DFT-PBEsol run on Nb3WO8 (Immm), uniaxial [010] strain of -1% finished: density of states within about 0.4 eV of the Fermi level = 0.462 states/eV per atom, energy relative to the unstrained cell = 2.001 meV/atom, uniaxial stress, positive in tension = -5.301 GPa
DFT-PBEsol run on AuIn4 (C2/m), -1% biaxial strain in the (100) plane finished: theoretical band gap = 0.00 eV
PBE+D3(BJ) run on ordered W0.5Mo0.5S1.5Se0.5 (P3m1) (remark: without LO-TO splitting) finished: highest zone-center phonon = 442 cm⁻¹
DFT (LDA) run on SnGeS2Se2 (Pm) finished: theoretical smallest direct gap = 0.211 eV
DFT-PBE run on LaBiGa2O6 (P4/mmm) finished: density = 8.104 g/cm³, mean distance to the nearest neighbour = 2.114 Å, lattice constant a = 3.912 Å, lattice constant c = 7.811 Å, mean distance from the Ga site to its 6 nearest neighbours = 1.955 Å
MACE-MPA-0 (machine-learned potential) run on ScInN2 (Pmn21) finished: volume = 15.4 Å³ per atom
MACE-MPA-0 (machine-learned potential) run on MoPb2 (P6_422), uniaxial [1-100] strain of -2.25% finished: energy relative to the unstrained cell = 2.680 meV/atom, uniaxial stress, positive in tension = -1.824 GPa
DFT-PBE run on Sn2SbTaO6 (Amm2) (remark: doubtful: it includes the strain energy of another functional's geometry) finished: formation energy = -1.66 eV per atom
DFT-PBE run on SiWO5 (I4mm) finished: lowest optical phonon at the zone centre (negative if imaginary) = -196.5 cm⁻¹
DFT-PBE run on RhCoAs (Pnma), uniaxial [010] strain of +1.2% finished: magnetic moment = 0.14 μB per atom
DFT-PBE run on NbCr3C4 (C2/m), AFM stacking of FM (010) layers finished: magnetic moment = 0.00 μB per atom
DFT (r2SCAN) run on EuSrHfZrO6 (F-43m), external pressure of 2 GPa finished: largest spin moment on one atom = 6.592 μB